Relaxed structures from a DFT study of SiH3Cl adsorbed on Si-terminated MnP-type RhSi(011) (axes b < a < c) precovered with 8.8 Cl per nm²

They can include metastable forms and reference structures, such as a clean host or a free molecule. Learned potentials proposed many of the starting structures, and made any amorphous part.

A slab (Cl15H3Rh48Si49), relaxed in rev-vdW-DF2 with the first 48 atoms held:
115
Lattice="13.2151 0 0 -5.5688 11.9845 0 0 0 27.5" pbc="T T F"
Si 12.645 1.027 6
Si 5.431 1.414 6
Si 7.949 4.023 6
Si 0.735 4.41 6
Si 3.253 7.019 6
Si 9.255 7.406 6
Si -1.443 10.016 6
Si 4.559 10.403 6
Rh 10.353 0.718 6.726
Rh 1.421 2.201 6.726
Rh 5.657 3.714 6.726
Rh 9.94 5.197 6.726
Rh 0.961 6.71 6.726
Rh 5.244 8.194 6.726
Rh -3.735 9.707 6.726
Rh 0.548 11.19 6.726
Rh 3.475 0.243 6.992
Rh 7.711 1.756 6.992
Rh -1.221 3.239 6.992
Rh 3.015 4.752 6.992
Rh 7.298 6.235 6.992
Rh -1.681 7.748 6.992
Rh 2.602 9.231 6.992
Rh 6.838 10.744 6.992
Si 3.701 2.543 7.718
Si 9.702 2.93 7.718
Si -0.995 5.539 7.718
Si 5.006 5.926 7.718
Si 7.524 8.535 7.718
Si 0.31 8.922 7.718
Si 2.828 11.531 7.718
Si -4.386 11.918 7.718
Si 0.161 2.173 8.795
Si 6.162 2.559 8.795
Si 8.68 5.169 8.795
Si 1.466 5.556 8.795
Si 3.984 8.165 8.795
Si -3.23 8.552 8.795
Si -0.712 11.161 8.795
Si 5.289 11.548 8.795
Rh 6.848 0.35 9.521
Rh 11.084 1.863 9.521
Rh 2.152 3.346 9.521
Rh 6.388 4.859 9.521
Rh -2.544 6.343 9.521
Rh 1.692 7.856 9.521
Rh 5.975 9.339 9.521
Rh -3.004 10.852 9.521
Rh 4.24 1.404 9.714
Rh 8.449 2.949 9.733
Rh -0.463 4.403 9.789
Rh 3.753 5.931 9.798
Rh 8.058 7.399 9.784
Rh -0.957 8.91 9.754
Rh 3.364 10.393 9.8
Rh 7.571 11.925 9.791
Si 9.097 0.735 10.482
Si 1.963 1.079 10.466
Si 4.404 3.706 10.513
Si 10.468 4.06 10.513
Si -0.288 6.722 10.505
Si 5.783 7.06 10.518
Si 8.237 9.724 10.513
Si 1.074 10.065 10.51
Si 11.624 0.791 11.604
Si 0.947 3.402 11.594
Si 6.934 3.761 11.642
Si 9.47 6.381 11.593
Si 2.256 6.816 11.607
Si 4.797 9.401 11.612
Si -2.423 9.825 11.647
Si 5.648 0.434 11.704
Rh 3.318 0.161 12.164
Rh 7.697 1.566 12.188
Rh -1.351 3.077 12.296
Rh 2.912 4.581 12.306
Rh 7.172 6.076 12.286
Rh -1.756 7.578 12.263
Rh 2.489 9.099 12.336
Rh 6.784 10.57 12.325
Rh -0.167 10.123 12.436
Rh 0.696 1.151 12.471
Rh 4.987 2.64 12.469
Rh 9.225 4.142 12.493
Rh 0.303 5.617 12.487
Rh 4.532 7.145 12.498
Rh 8.835 8.577 12.453
Rh 4.138 11.599 12.491
Si 2.767 2.2 13.313
Si 5.129 4.929 13.335
Si -1.923 5.225 13.349
Si 0.443 7.954 13.301
Si 6.619 8.234 13.343
Si -4.146 10.964 13.296
Si 1.822 11.341 13.286
Si 9.761 1.95 13.36
Cl -0.468 2.101 14.383
Cl 1.675 4.935 14.39
Cl 8.002 5.076 14.386
Cl -3.009 7.923 14.356
Cl 3.363 8.154 14.411
Cl 5.523 10.974 14.4
Cl 1.528 11.424 15.323
Cl 9.668 1.946 15.419
Cl 2.999 2.083 15.362
Cl 4.97 4.999 15.403
Cl -1.866 5.122 15.409
Cl 0.265 8.066 15.355
Cl 6.694 8.148 15.403
Cl -4.022 10.92 15.353
H 6.426 2.285 15.887
Si 6.563 2.774 17.283
H 7.419 3.989 17.342
H 5.23 3.027 17.89
Cl 7.488 1.288 18.398

A slab (Cl15H3Rh48Si49), relaxed in rev-vdW-DF2 with the first 48 atoms held:
115
Lattice="13.2151 0 0 -5.5688 11.9845 0 0 0 27.5" pbc="T T F"
Si 12.645 1.027 6
Si 5.431 1.414 6
Si 7.949 4.023 6
Si 0.735 4.41 6
Si 3.253 7.019 6
Si 9.255 7.406 6
Si -1.443 10.016 6
Si 4.559 10.403 6
Rh 10.353 0.718 6.726
Rh 1.421 2.201 6.726
Rh 5.657 3.714 6.726
Rh 9.94 5.197 6.726
Rh 0.961 6.71 6.726
Rh 5.244 8.194 6.726
Rh -3.735 9.707 6.726
Rh 0.548 11.19 6.726
Rh 3.475 0.243 6.992
Rh 7.711 1.756 6.992
Rh -1.221 3.239 6.992
Rh 3.015 4.752 6.992
Rh 7.298 6.235 6.992
Rh -1.681 7.748 6.992
Rh 2.602 9.231 6.992
Rh 6.838 10.744 6.992
Si 3.701 2.543 7.718
Si 9.702 2.93 7.718
Si -0.995 5.539 7.718
Si 5.006 5.926 7.718
Si 7.524 8.535 7.718
Si 0.31 8.922 7.718
Si 2.828 11.531 7.718
Si -4.386 11.918 7.718
Si 0.161 2.173 8.795
Si 6.162 2.559 8.795
Si 8.68 5.169 8.795
Si 1.466 5.556 8.795
Si 3.984 8.165 8.795
Si -3.23 8.552 8.795
Si -0.712 11.161 8.795
Si 5.289 11.548 8.795
Rh 6.848 0.35 9.521
Rh 11.084 1.863 9.521
Rh 2.152 3.346 9.521
Rh 6.388 4.859 9.521
Rh -2.544 6.343 9.521
Rh 1.692 7.856 9.521
Rh 5.975 9.339 9.521
Rh -3.004 10.852 9.521
Rh 4.248 1.416 9.733
Rh -0.95 8.93 9.712
Rh 8.447 2.935 9.785
Rh -0.458 4.4 9.792
Rh 3.752 5.93 9.789
Rh 8.048 7.382 9.756
Rh 3.363 10.398 9.797
Rh 7.571 11.924 9.803
Si 9.098 0.729 10.522
Si 1.964 1.07 10.483
Si 4.403 3.716 10.511
Si 10.48 4.077 10.514
Si -0.285 6.728 10.466
Si 5.781 7.067 10.507
Si 8.236 9.71 10.514
Si 1.071 10.051 10.508
Si 5.626 0.383 11.644
Si 11.638 0.822 11.614
Si 0.952 3.385 11.605
Si 6.93 3.79 11.593
Si 9.494 6.437 11.647
Si 2.25 6.789 11.595
Si 4.799 9.418 11.608
Si -2.424 9.798 11.697
Rh 3.313 0.152 12.184
Rh -1.689 7.569 12.162
Rh 7.62 1.577 12.291
Rh -1.355 3.115 12.327
Rh 2.924 4.568 12.295
Rh 7.176 6.097 12.266
Rh 2.492 9.067 12.303
Rh 8.816 8.61 12.439
Rh 6.77 10.589 12.35
Rh 0.697 1.149 12.497
Rh 5.002 2.624 12.49
Rh 9.189 4.137 12.455
Rh 0.315 5.611 12.471
Rh 4.532 7.142 12.489
Rh -0.147 10.124 12.457
Rh 4.133 11.618 12.505
Si 9.811 1.982 13.346
Si 5.113 4.957 13.344
Si -1.96 5.354 13.296
Si 0.391 7.931 13.312
Si 6.591 8.252 13.303
Si -4.12 10.924 13.29
Si 1.868 11.221 13.332
Si 2.789 2.187 13.355
Cl 6.368 1.939 14.389
Cl -0.457 2.142 14.403
Cl 1.668 4.954 14.383
Cl 8.022 5.111 14.36
Cl 3.329 8.1 14.391
Cl 5.533 10.981 14.421
Cl -3.816 10.676 15.317
Cl 9.696 2.008 15.408
Cl 2.84 2.087 15.412
Cl 4.993 4.976 15.406
Cl -2.05 5.443 15.355
Cl 0.174 8.098 15.356
Cl 6.779 8.142 15.358
Cl 1.894 11.11 15.391
H 5.287 2.555 17.458
Cl -0.92 11.712 17.668
H 7.208 1.098 17.86
Si 5.788 1.372 18.206
H 5.638 1.576 19.671

A slab (Cl15H3Rh48Si49), relaxed in rev-vdW-DF2 with the first 48 atoms held:
115
Lattice="13.2151 0 0 -5.5688 11.9845 0 0 0 27.5" pbc="T T F"
Si 12.645 1.027 6
Si 5.431 1.414 6
Si 7.949 4.023 6
Si 0.735 4.41 6
Si 3.253 7.019 6
Si 9.255 7.406 6
Si -1.443 10.016 6
Si 4.559 10.403 6
Rh 10.353 0.718 6.726
Rh 1.421 2.201 6.726
Rh 5.657 3.714 6.726
Rh 9.94 5.197 6.726
Rh 0.961 6.71 6.726
Rh 5.244 8.194 6.726
Rh -3.735 9.707 6.726
Rh 0.548 11.19 6.726
Rh 3.475 0.243 6.992
Rh 7.711 1.756 6.992
Rh -1.221 3.239 6.992
Rh 3.015 4.752 6.992
Rh 7.298 6.235 6.992
Rh -1.681 7.748 6.992
Rh 2.602 9.231 6.992
Rh 6.838 10.744 6.992
Si 3.701 2.543 7.718
Si 9.702 2.93 7.718
Si -0.995 5.539 7.718
Si 5.006 5.926 7.718
Si 7.524 8.535 7.718
Si 0.31 8.922 7.718
Si 2.828 11.531 7.718
Si -4.386 11.918 7.718
Si 0.161 2.173 8.795
Si 6.162 2.559 8.795
Si 8.68 5.169 8.795
Si 1.466 5.556 8.795
Si 3.984 8.165 8.795
Si -3.23 8.552 8.795
Si -0.712 11.161 8.795
Si 5.289 11.548 8.795
Rh 6.848 0.35 9.521
Rh 11.084 1.863 9.521
Rh 2.152 3.346 9.521
Rh 6.388 4.859 9.521
Rh -2.544 6.343 9.521
Rh 1.692 7.856 9.521
Rh 5.975 9.339 9.521
Rh -3.004 10.852 9.521
Rh 8.449 2.951 9.742
Rh -0.942 8.946 9.743
Rh 4.225 1.395 9.756
Rh -0.463 4.404 9.796
Rh 3.749 5.933 9.794
Rh 8.049 7.387 9.754
Rh 3.362 10.398 9.793
Rh 7.572 11.927 9.795
Si 9.095 0.743 10.483
Si 1.954 1.073 10.507
Si 4.394 3.713 10.519
Si 10.468 4.08 10.512
Si -0.298 6.734 10.481
Si 5.777 7.066 10.501
Si 8.219 9.708 10.512
Si 1.078 10.076 10.506
Si 5.677 0.453 11.648
Si 11.626 0.828 11.609
Si 0.938 3.41 11.599
Si 6.932 3.758 11.638
Si 9.496 6.439 11.649
Si 2.228 6.815 11.608
Si 4.766 9.403 11.598
Si -2.463 9.758 11.645
Rh 7.695 1.563 12.211
Rh 7.176 6.103 12.242
Rh -1.703 7.558 12.2
Rh 3.36 0.119 12.254
Rh -1.356 3.113 12.328
Rh 2.911 4.583 12.312
Rh 2.468 9.102 12.311
Rh 6.741 10.575 12.311
Rh -0.205 10.129 12.449
Rh 0.688 1.145 12.493
Rh 4.99 2.652 12.477
Rh 9.189 4.136 12.457
Rh 0.306 5.626 12.48
Rh 4.507 7.137 12.482
Rh 8.809 8.633 12.46
Rh 4.14 11.616 12.475
Si 2.74 2.247 13.303
Si 5.121 4.941 13.334
Si -1.973 5.35 13.306
Si 6.567 8.235 13.294
Si -4.262 10.927 13.328
Si 1.866 11.329 13.301
Si 9.776 1.981 13.354
Si 0.374 7.976 13.351
Cl 7.972 5.085 14.347
Cl -0.47 2.156 14.406
Cl 1.655 4.978 14.389
Cl 3.344 8.149 14.392
Cl 5.494 10.967 14.389
Cl -1.333 11.152 14.351
Cl 6.743 8.111 15.348
Cl 9.688 2.013 15.414
Cl 2.909 2.134 15.359
Cl 4.963 5.004 15.403
Cl -2.08 5.445 15.363
Cl 0.273 8.025 15.408
Cl -4.324 10.863 15.39
Cl 1.829 11.344 15.357
H 6.368 2.177 15.809
Si 6.494 2.682 17.204
H 7.349 3.897 17.256
H 5.156 2.939 17.798
Cl 7.414 1.217 18.35

A slab (Cl15H3Rh48Si49), relaxed in rev-vdW-DF2 with the first 48 atoms held:
115
Lattice="13.2151 0 0 -5.5688 11.9845 0 0 0 27.5" pbc="T T F"
Si 12.645 1.027 6
Si 5.431 1.414 6
Si 7.949 4.023 6
Si 0.735 4.41 6
Si 3.253 7.019 6
Si 9.255 7.406 6
Si -1.443 10.016 6
Si 4.559 10.403 6
Rh 10.353 0.718 6.726
Rh 1.421 2.201 6.726
Rh 5.657 3.714 6.726
Rh 9.94 5.197 6.726
Rh 0.961 6.71 6.726
Rh 5.244 8.194 6.726
Rh -3.735 9.707 6.726
Rh 0.548 11.19 6.726
Rh 3.475 0.243 6.992
Rh 7.711 1.756 6.992
Rh -1.221 3.239 6.992
Rh 3.015 4.752 6.992
Rh 7.298 6.235 6.992
Rh -1.681 7.748 6.992
Rh 2.602 9.231 6.992
Rh 6.838 10.744 6.992
Si 3.701 2.543 7.718
Si 9.702 2.93 7.718
Si -0.995 5.539 7.718
Si 5.006 5.926 7.718
Si 7.524 8.535 7.718
Si 0.31 8.922 7.718
Si 2.828 11.531 7.718
Si -4.386 11.918 7.718
Si 0.161 2.173 8.795
Si 6.162 2.559 8.795
Si 8.68 5.169 8.795
Si 1.466 5.556 8.795
Si 3.984 8.165 8.795
Si -3.23 8.552 8.795
Si -0.712 11.161 8.795
Si 5.289 11.548 8.795
Rh 6.848 0.35 9.521
Rh 11.084 1.863 9.521
Rh 2.152 3.346 9.521
Rh 6.388 4.859 9.521
Rh -2.544 6.343 9.521
Rh 1.692 7.856 9.521
Rh 5.975 9.339 9.521
Rh -3.004 10.852 9.521
Rh 4.248 1.416 9.734
Rh -0.95 8.93 9.712
Rh 8.447 2.935 9.783
Rh -0.458 4.4 9.791
Rh 3.752 5.931 9.789
Rh 8.047 7.382 9.755
Rh 3.362 10.398 9.798
Rh 7.571 11.924 9.803
Si 9.099 0.729 10.52
Si 1.964 1.07 10.483
Si 4.403 3.717 10.509
Si 10.48 4.076 10.514
Si -0.285 6.728 10.466
Si 5.78 7.068 10.507
Si 8.236 9.71 10.514
Si 1.071 10.051 10.509
Si 5.626 0.382 11.645
Si 11.638 0.821 11.615
Si 0.952 3.384 11.604
Si 6.931 3.791 11.591
Si 9.494 6.438 11.646
Si 2.25 6.79 11.596
Si 4.798 9.418 11.609
Si -2.424 9.796 11.697
Rh 3.313 0.15 12.183
Rh -1.689 7.568 12.163
Rh 7.619 1.58 12.286
Rh -1.354 3.115 12.328
Rh 2.924 4.567 12.293
Rh 7.176 6.098 12.265
Rh 2.491 9.069 12.308
Rh 8.815 8.61 12.439
Rh 6.77 10.589 12.351
Rh 0.699 1.15 12.499
Rh 5.003 2.623 12.487
Rh 9.19 4.138 12.455
Rh 0.315 5.609 12.47
Rh 4.531 7.143 12.489
Rh -0.148 10.123 12.456
Rh 4.13 11.616 12.506
Si 9.812 1.981 13.339
Si 5.112 4.958 13.343
Si -1.96 5.353 13.296
Si 0.392 7.93 13.31
Si 6.59 8.252 13.304
Si -4.119 10.924 13.289
Si 1.864 11.224 13.338
Si 2.793 2.183 13.36
Cl 6.38 1.956 14.379
Cl -0.453 2.144 14.404
Cl 1.669 4.949 14.382
Cl 8.023 5.117 14.358
Cl 3.332 8.104 14.395
Cl 5.53 10.979 14.421
Cl -3.815 10.672 15.318
Cl 9.706 1.999 15.403
Cl 2.858 2.087 15.416
Cl 4.991 4.974 15.404
Cl -2.051 5.436 15.357
Cl 0.18 8.081 15.357
Cl 6.779 8.141 15.359
Cl 1.853 11.13 15.401
H 7.6 4.066 17.137
Cl 5.792 1.908 17.866
Si 7.412 3.131 18.277
H 8.611 2.27 18.456
H 7.118 3.88 19.527

A slab (Cl15H3Rh48Si49), relaxed in rev-vdW-DF2 with the first 48 atoms held:
115
Lattice="13.2151 0 0 -5.5688 11.9845 0 0 0 27.5" pbc="T T F"
Si 12.645 1.027 6
Si 5.431 1.414 6
Si 7.949 4.023 6
Si 0.735 4.41 6
Si 3.253 7.019 6
Si 9.255 7.406 6
Si -1.443 10.016 6
Si 4.559 10.403 6
Rh 10.353 0.718 6.726
Rh 1.421 2.201 6.726
Rh 5.657 3.714 6.726
Rh 9.94 5.197 6.726
Rh 0.961 6.71 6.726
Rh 5.244 8.194 6.726
Rh -3.735 9.707 6.726
Rh 0.548 11.19 6.726
Rh 3.475 0.243 6.992
Rh 7.711 1.756 6.992
Rh -1.221 3.239 6.992
Rh 3.015 4.752 6.992
Rh 7.298 6.235 6.992
Rh -1.681 7.748 6.992
Rh 2.602 9.231 6.992
Rh 6.838 10.744 6.992
Si 3.701 2.543 7.718
Si 9.702 2.93 7.718
Si -0.995 5.539 7.718
Si 5.006 5.926 7.718
Si 7.524 8.535 7.718
Si 0.31 8.922 7.718
Si 2.828 11.531 7.718
Si -4.386 11.918 7.718
Si 0.161 2.173 8.795
Si 6.162 2.559 8.795
Si 8.68 5.169 8.795
Si 1.466 5.556 8.795
Si 3.984 8.165 8.795
Si -3.23 8.552 8.795
Si -0.712 11.161 8.795
Si 5.289 11.548 8.795
Rh 6.848 0.35 9.521
Rh 11.084 1.863 9.521
Rh 2.152 3.346 9.521
Rh 6.388 4.859 9.521
Rh -2.544 6.343 9.521
Rh 1.692 7.856 9.521
Rh 5.975 9.339 9.521
Rh -3.004 10.852 9.521
Rh 4.248 1.417 9.734
Rh -0.95 8.93 9.712
Rh 8.447 2.935 9.785
Rh -0.458 4.4 9.789
Rh 3.752 5.931 9.789
Rh 8.047 7.382 9.756
Rh 3.362 10.398 9.798
Rh 7.571 11.923 9.802
Si 9.098 0.729 10.522
Si 1.964 1.069 10.481
Si 4.403 3.717 10.51
Si 10.479 4.078 10.512
Si -0.284 6.728 10.466
Si 5.78 7.067 10.508
Si 8.235 9.71 10.514
Si 1.072 10.05 10.509
Si 5.626 0.382 11.644
Si 11.638 0.82 11.614
Si 0.953 3.384 11.603
Si 6.93 3.79 11.593
Si 9.494 6.437 11.647
Si 2.251 6.79 11.596
Si 4.798 9.419 11.609
Si -2.424 9.796 11.696
Rh 3.313 0.15 12.182
Rh -1.689 7.567 12.163
Rh 7.62 1.578 12.291
Rh -1.355 3.115 12.319
Rh 2.925 4.567 12.295
Rh 7.176 6.097 12.267
Rh 2.492 9.069 12.308
Rh 8.815 8.609 12.439
Rh 6.77 10.589 12.351
Rh 0.699 1.149 12.496
Rh 5.002 2.621 12.488
Rh 9.189 4.137 12.454
Rh 0.316 5.609 12.47
Rh 4.532 7.143 12.491
Rh -0.148 10.122 12.456
Rh 4.13 11.618 12.508
Si 9.812 1.982 13.343
Si 5.113 4.957 13.346
Si -1.959 5.352 13.296
Si 0.392 7.929 13.311
Si 6.592 8.252 13.305
Si -4.118 10.922 13.288
Si 1.864 11.223 13.338
Si 2.792 2.182 13.36
Cl 6.371 1.952 14.386
Cl -0.456 2.152 14.393
Cl 1.668 4.946 14.383
Cl 8.029 5.118 14.359
Cl 3.332 8.102 14.395
Cl 5.529 10.98 14.422
Cl -3.805 10.669 15.314
Cl 9.704 2.009 15.409
Cl 2.847 2.079 15.418
Cl 4.997 4.971 15.406
Cl -2.04 5.427 15.356
Cl 0.179 8.08 15.357
Cl 6.782 8.146 15.36
Cl 1.859 11.123 15.401
H 12.511 0.228 16.899
H -0.238 2.559 17.493
Si -0.306 1.158 17.989
Cl 1.581 0.61 18.646
H 11.969 1.055 19.136

A slab (Cl15H3Rh48Si49), relaxed in rev-vdW-DF2 with the first 48 atoms held:
115
Lattice="13.2151 0 0 -5.5688 11.9845 0 0 0 27.5" pbc="T T F"
Si 12.645 1.027 6
Si 5.431 1.414 6
Si 7.949 4.023 6
Si 0.735 4.41 6
Si 3.253 7.019 6
Si 9.255 7.406 6
Si -1.443 10.016 6
Si 4.559 10.403 6
Rh 10.353 0.718 6.726
Rh 1.421 2.201 6.726
Rh 5.657 3.714 6.726
Rh 9.94 5.197 6.726
Rh 0.961 6.71 6.726
Rh 5.244 8.194 6.726
Rh -3.735 9.707 6.726
Rh 0.548 11.19 6.726
Rh 3.475 0.243 6.992
Rh 7.711 1.756 6.992
Rh -1.221 3.239 6.992
Rh 3.015 4.752 6.992
Rh 7.298 6.235 6.992
Rh -1.681 7.748 6.992
Rh 2.602 9.231 6.992
Rh 6.838 10.744 6.992
Si 3.701 2.543 7.718
Si 9.702 2.93 7.718
Si -0.995 5.539 7.718
Si 5.006 5.926 7.718
Si 7.524 8.535 7.718
Si 0.31 8.922 7.718
Si 2.828 11.531 7.718
Si -4.386 11.918 7.718
Si 0.161 2.173 8.795
Si 6.162 2.559 8.795
Si 8.68 5.169 8.795
Si 1.466 5.556 8.795
Si 3.984 8.165 8.795
Si -3.23 8.552 8.795
Si -0.712 11.161 8.795
Si 5.289 11.548 8.795
Rh 6.848 0.35 9.521
Rh 11.084 1.863 9.521
Rh 2.152 3.346 9.521
Rh 6.388 4.859 9.521
Rh -2.544 6.343 9.521
Rh 1.692 7.856 9.521
Rh 5.975 9.339 9.521
Rh -3.004 10.852 9.521
Rh 8.453 2.951 9.743
Rh 3.379 10.404 9.746
Rh 4.226 1.391 9.757
Rh -0.464 4.406 9.791
Rh 3.741 5.919 9.759
Rh 8.061 7.401 9.79
Rh -0.946 8.931 9.796
Rh 7.573 11.925 9.78
Si 9.099 0.734 10.475
Si 1.957 1.071 10.503
Si 4.404 3.714 10.502
Si 10.471 4.066 10.512
Si -0.283 6.733 10.515
Si 5.775 7.05 10.512
Si 8.223 9.716 10.517
Si 1.101 10.069 10.491
Si 5.676 0.443 11.648
Si 11.624 0.798 11.596
Si 0.939 3.406 11.589
Si 6.95 3.757 11.64
Si 9.499 6.401 11.61
Si -2.459 9.781 11.602
Si 2.273 6.87 11.656
Si 4.745 9.368 11.651
Rh 7.696 1.559 12.2
Rh 2.432 9.181 12.241
Rh 3.35 0.114 12.271
Rh -1.35 3.077 12.297
Rh 2.928 4.6 12.265
Rh 7.192 6.072 12.29
Rh -1.746 7.577 12.333
Rh 6.753 10.563 12.281
Rh -0.212 10.137 12.447
Rh 0.694 1.15 12.479
Rh 4.986 2.635 12.458
Rh 9.233 4.141 12.491
Rh 0.308 5.597 12.458
Rh 4.549 7.122 12.461
Rh 8.829 8.606 12.498
Rh 4.141 11.607 12.467
Si 2.745 2.255 13.298
Si 5.15 4.908 13.296
Si -1.909 5.241 13.345
Si 0.534 7.99 13.304
Si 6.567 8.218 13.332
Si -4.283 10.953 13.338
Si 1.875 11.319 13.302
Si 9.766 1.952 13.359
Cl -0.49 2.106 14.386
Cl 1.693 4.967 14.354
Cl 8.015 5.082 14.387
Cl -2.988 7.981 14.411
Cl 5.483 10.937 14.373
Cl -1.317 11.152 14.361
Cl 4.938 5.05 15.342
Cl 9.667 1.982 15.418
Cl 2.886 2.152 15.356
Cl -1.841 5.153 15.405
Cl 0.666 7.967 15.363
Cl 6.549 8.121 15.393
Cl -4.379 10.96 15.398
Cl 1.871 11.298 15.373
H 6.191 2.254 15.77
H 5.189 0.544 17.215
Si 6.065 1.743 17.163
H 7.404 1.459 17.744
Cl 5.179 3.216 18.325
